DFT results

[r²SCAN] Ni3CoSi2 (space group P2_1/m, monoclinic): ρ_calc = 7.64 g cm⁻³, energy above the lowest-energy combination of other phases = 1 meV atom⁻¹, cohesive energy E_c = 5.15 eV atom⁻¹, density of states at the Fermi energy = 0.35 per eV per atom
[r²SCAN] MnNiTe (space group F-43m, cubic): ρ_calc = 7.45 g cm⁻³, cohesive energy E_c = 3.71 eV atom⁻¹, density of states at the Fermi energy = 0.035 per eV per atom
[r2SCAN+rVV10] TiEr2S5 (space group I4/mmm, tetragonal): ρ_calc = 5.95 g cm⁻³, energy above the lowest-energy combination of other phases = 296 meV atom⁻¹, density of states at the Fermi energy = 0.24 per eV per atom
[r²SCAN] Al4W2Si (space group C2/m, monoclinic): ρ_calc = 8.16 g cm⁻³, energy above the lowest-energy combination of other phases = 26 meV atom⁻¹, cohesive energy E_c = 5.19 eV atom⁻¹
[r²SCAN] Mn2NiGa (space group P4/nmm): ρ_calc = 7.64 g cm⁻³, energy above the lowest-energy combination of other phases = -6 meV atom⁻¹, density of states at the Fermi energy = 0.41 per eV per atom
[r2SCAN+U+rVV10] FeNbO2F4 (space group C2): ρ_calc = 4.05 g cm⁻³, energy above the lowest-energy combination of other phases = 4 meV atom⁻¹
[r2SCAN+rVV10] Fe7Ge (space group Im-3m, cubic): ρ_calc = 8.15 g cm⁻³, energy above the lowest-energy combination of other phases = 0 meV atom⁻¹, cohesive energy E_c = 4.88 eV atom⁻¹, density of states at the Fermi energy = 0.44 per eV per atom
[r2SCAN+rVV10] Ru2P2Se (space group Cmmm, orthorhombic): ρ_calc = 7.49 g cm⁻³, energy above the lowest-energy combination of other phases = 338 meV atom⁻¹, cohesive energy E_c = 4.98 eV atom⁻¹, density of states at the Fermi energy = 0.65 per eV per atom